Computed values

H diffusion along the Σ3 (111)[1-10] symmetric tilt grain boundary in fcc Rh by RPBE (remark: the same calculation in r2SCAN missed its lab check) -> energy of substitutional H relative to the lowest-energy H configuration there 1.17 eV, interstitial hydrogen energy relative to the most stable hydrogen state there 0.00 eV